First-principles data

[ωB97M-V//ωB97X-D3(BJ)] gas-phase negative ion formation via e⁻ + MoOCl(NH2) → MoCl(NH2) + O⁻ (remark: not checked against measurements; a ground state's spin is unsure): 0 K thermochemical threshold energy = 4.95 eV
[PBE0-D3(BJ)//ωB97X-D3(BJ)] gas-phase electron-impact dissociative ionization Ni(C2H4)(CO)3 + e⁻ → CO⁺ + Ni(C2H4)(CO)2 + 2e⁻ (remark: not checked against measurements): 0 K thermochemical threshold energy = 14.67 eV
[CCSD(T)//ωB97X-D3(BJ)] gas-phase negative ion formation via e⁻ + C2HF5 → C2F5 + H⁻, parent molecule: pentafluoroethane (remark: not checked against measurements): 0 K thermochemical threshold energy = 3.69 eV
[ωB97M-V//ωB97X-D3(BJ)] gas-phase ion-pair formation e⁻ + AlMe3(SMe2) → AlMe3⁻ + Me2S⁺ + e⁻ (remark: not checked against measurements): 0 K thermochemical threshold energy = 9.47 eV
[r2SCAN-D4//ωB97X-D3(BJ)] the gas-phase dissociative electron attachment e⁻ + WOCl4 → WCl4⁻ + O (remark: not checked against measurements): 0 K thermochemical threshold energy = 4.40 eV
[r2SCAN-D4//ωB97X-D3(BJ)] electron-induced loss of a singly charged oxygen cation from gas-phase GeOF2 leaving neutral GeF2 and 2 free electrons (remark: not checked against measurements): 0 K thermochemical threshold energy = 16.74 eV
[B2GP-PLYP-D3(BJ)//ωB97X-D3(BJ)] gas-phase dissociative electron attachment e⁻ + ZnMe(OtBu) → ZnMe⁻ + OtBu (remark: not checked against measurements): 0 K thermochemical threshold energy = 3.14 eV
[B2GP-PLYP-D3(BJ)//ωB97X-D3(BJ)] gas-phase dissociative ionization e⁻ + BH3(NCMe) → BH2(NCMe) + H⁺ + 2 e⁻, NCMe: acetonitrile (remark: not checked against measurements): 0 K thermochemical threshold energy = 16.75 eV